Simulation summary

We ran HSE06 on manganese diselenide [Pa-3] (ferromagnetically ordered) and found that its net spin moment is 0.33 μB per atom. Measurements on MnSe2 (P-3m1) find a saturation moment per atom of 1.3 μB (monolayer, film, approximate, MBE-grown on GaSe-seeded GaAs). When Ta3FeS6 [P6322] is calculated with PBEsol, the net spin moment is 0.06 μB per atom. We ran WC on MnPtNi6 [Fm-3m] and found that its net spin moment is 0.93 μB per atom. We ran LDA on MnPbS2 [C2/m] and found that its net spin moment is 0.00 μB per atom. When AgAuMn2F6 [P-1] is calculated with PBE+U, the net spin moment is 0.00 μB per atom. When Fe4Pt [I4/mmm] is calculated with LDA, the net spin moment is 2.15 μB per atom. We ran WC on manganese orthotitanate [Fd-3m] (in the Fe2TiO4 lattice) and found that its net spin moment is 1.41 μB per atom. Experimentally, unstrained Mn2TiO4 (β, Fd-3m) has a saturation moment per atom of 0.071 μB. When MnSnN2 [C2/m] ((010) in-plane biaxial strain of +0.8%) is calculated with PBE, the net spin moment is 0.00 μB per atom. When HfZr2VN4 [Pmm2] is calculated with LDA, the net spin moment is 0.00 μB per atom. When L12 triiron aluminide [Pm-3m] is calculated with r²SCAN, the net spin moment is 1.80 μB per atom. When Fe3Al (Fm-3m) is measured, the saturation moment per atom is 1.3 μB. We ran PBE+rVV10L on FeMn3Zn4 [P4/mmm] and found that its net spin moment is 1.31 μB per atom. We ran PBE on RuCo3GeSi3 [R3] ((0001) in-plane biaxial strain of +1.5%) and found that its net spin moment is 0.12 μB per atom.